DFT results

formula; case; theory; remark; reaction energy (electronic) [eV]; reaction free energy at 200 °C with each gas at 1 bar [eV]; reaction free energy at 300 °C with each gas at 1 bar [eV]; reaction free energy at 400 °C with each gas at 1 bar [eV]
reaction Mo(C6H6)2(g) → Mo(s) + C6H6(g) + 3 C2H2(g); -; rev-vdW-DF2; this method missed its lab check, putting depositions too far uphill; 5.68; 2.89; 2.36; 1.83
reaction Ti(C6H6)2(g) + 2/3 Si3H8(g) → TiSi2(s) + C6H6(g) + 3 C2H2(g) + 8/3 H2(g); -; rev-vdW-DF2; this method missed its lab check, putting depositions too far uphill; 5.08; 1.46; 0.78; 0.09
reaction WF6(g) + 3 chd(g) → W(s) + 3 C6H6(g) + 6 HF(g); chd: 1,3-cyclohexadiene; r2SCAN+rVV10//rev-vdW-DF2; this method missed its lab check, putting depositions too far uphill; 2.54; -0.87; -1.53; -2.20